Calculated properties

r2SCAN+rVV10 gives one HCl molecule in porous low-k organosilicate glass (SiCOH) with two methyl groups per three Si atoms (simulated as Si₂₇C₁₈O₄₅H₅₄) (most favorable site in one cell, center to nearest glass atom 3.08 Å before insertion, shortest contact after insertion 1.89 Å for H–O, no thermal motion) (remark: the glass is a bond-switching model) a sum of the net Bader charges of the molecule's atoms of -0.02 e, a separation of the bonded atoms in the molecule of 1.301 Å, a maximum host-atom displacement of 0.23 Å and an energy cost of deforming the glass of 0.04 eV.
r2SCAN+rVV10 predicts that one HCl molecule in densified vitreous SiO₂ (guest at the saddle point in one glass model's migration bottleneck, inside a ring with 9 Si and 9 O members, centred 1.99 Å from the nearest atom before gas insertion, tightest contact H to O 1.51 Å) (remark: the glass is a bond-switching model; for the intact gas, which may also react with the glass; the top is approximate, as no saddle converged) has a sum of the net Bader charges of the molecule's atoms of -0.02 e, a separation of the bonded atoms in the molecule of 1.348 Å, a maximum host-atom displacement of 0.65 Å and an energy cost of deforming the glass of 1.73 eV.